DFT results

formula & space group & case & method & result \\
\hline
Ti$_3$InO & Cmcm, no. 63 & neutral vacant Ti site (14-fold site), 30-atom simulation cell & optB88-vdW & density of states within about 0.4 eV of the Fermi level 0.754 states/eV per atom \\
Ag$_5$Pb$_2$O$_6$ & P-31m, no. 162 & neutral native O interstitial, 39-atom simulation cell & optB88-vdW & density of states within about 0.4 eV of the Fermi level 0.213 states/eV per atom \\
PdNi$_7$ & P4/mmm, no. 123 & Cu dopant on a Ni site (site 2 of 4), 14.3% Cu doping & r2SCAN & density of states within about 0.4 eV of the Fermi level 1.137 states/eV per atom; spin polarisation near the Fermi level -71.51 %; net spin moment of the cell 4.621 μB; largest spin moment on one atom 0.862 μB \\
TiNi$_6$Zn & P4/mmm, no. 123 & neutral vacant Ti site, 32-atom simulation cell & r2SCAN+rVV10 & density of states within about 0.4 eV of the Fermi level 0.705 states/eV per atom; spin polarisation near the Fermi level -56.93 %; net spin moment of the cell 8.391 μB; largest spin moment on one atom 0.517 μB \\
MgNi$_4$Zn & F-43m, no. 216 & In dopant on a Zn site, sublattice concentration 1/4 & SCAN & density of states within about 0.4 eV of the Fermi level 0.936 states/eV per atom \\
Ti$_4$WIn$_3$ & P4/mmm, no. 123 & neutral antisite W on the Ti sublattice (12-fold site), 32-atom simulation cell & r2SCAN & density of states within about 0.4 eV of the Fermi level 0.713 states/eV per atom \\
ScRhIn$_5$ & P4/mmm, no. 123 & - & r2SCAN+D3(BJ) & density of states within about 0.4 eV of the Fermi level 0.319 states/eV per atom \\
Au$_3$In & Pm-3m, no. 221 & neutral C in an interstitial position, 32-atom simulation cell & OFR2 & density of states within about 0.4 eV of the Fermi level 0.341 states/eV per atom \\
MgAu$_{14}$Al & P4/mmm, no. 123 & - & PBEsol & density of states within about 0.4 eV of the Fermi level 0.320 states/eV per atom \\
SrHfIr2Al & No. 119 & Zr atom occupying a Hf lattice site, 1/5 substitution & HSE06 & density of states within about 0.4 eV of the Fermi level 0.418 states/eV per atom \\
Ta$_4$Cr$_2$C$_3$ & P3m1, no. 156 & Hf dopant on a Ta site (site 4 of 4), sublattice concentration 1/16 & PBEsol & density of states within about 0.4 eV of the Fermi level 0.459 states/eV per atom \\
Ta3W13 & Amm2 & Hf substituting for Ta (next to 2 Ta and 6 W), 1 in 6 & HSE06 & density of states within about 0.4 eV of the Fermi level 0.313 states/eV per atom \\
Ti$_3$CN$_2$ & P2$_1$/m, no. 11 & Si dopant on a C site, sublattice concentration 1/4 & HSE06 & density of states within about 0.4 eV of the Fermi level 0.295 states/eV per atom \\
Pt$_5$Se$_7$Te$_3$ & Cm, no. 8 & - & rVV10 & density of states within about 0.4 eV of the Fermi level 0.344 states/eV per atom \\
Zr$_3$TiN$_4$ & Cmmm, no. 65 & neutral H in an interstitial position, 32-atom simulation cell & r2SCAN & density of states within about 0.4 eV of the Fermi level 0.350 states/eV per atom \\
Y$_3$NiAl$_3$Ge$_2$ & P31m, no. 157 & - & r2SCAN+SOC & density of states within about 0.4 eV of the Fermi level 0.430 states/eV per atom \\
NbFeSe2 & P21/c & - & rVV10 & density of states within about 0.4 eV of the Fermi level 0.572 states/eV per atom; spin polarisation near the Fermi level -18.53 %; shear modulus (Hill average) 20.55 GPa; Young's modulus (Hill average) 53.56 GPa; largest spin moment on one atom 2.007 μB; Poisson's ratio (Hill average) 0.303 \\
Np$_3$Se$_4$ & I-43d, no. 220 & - & r2SCAN & density of states within about 0.4 eV of the Fermi level 0.678 states/eV per atom; spin polarisation near the Fermi level 78.18 %; largest spin moment on one atom 4.104 μB \\
Nb$_3$C$_2$ & R-3c, no. 167 & neutral native Nb interstitial, 40-atom simulation cell & HISS & density of states within about 0.4 eV of the Fermi level 0.312 states/eV per atom \\
PdNb$_2$S$_2$Se$_4$ & C2/m, no. 12 & neutral O in an interstitial position, 27-atom simulation cell & r2SCAN+rVV10 & density of states within about 0.4 eV of the Fermi level 0.173 states/eV per atom \\
In$_4$N$_3$P & P3m1, no. 156 & neutral vacant N site (site 2 of 3), 32-atom simulation cell & PBEsol & density of states within about 0.4 eV of the Fermi level 0.141 states/eV per atom \\
Mg$_3$La$_4$Ge & P4/mmm, no. 123 & Pb dopant on a Mg site (14-fold site), sublattice concentration 1/12 & r2SCAN+SOC & density of states within about 0.4 eV of the Fermi level 0.874 states/eV per atom \\
TaAl & P6$_3$/mmc, no. 194 & - & SCAN+rVV10 & density of states within about 0.4 eV of the Fermi level 0.487 states/eV per atom \\
Zr6MnSn2 & P-62m & - & WC & density of states within about 0.4 eV of the Fermi level 1.060 states/eV per atom \\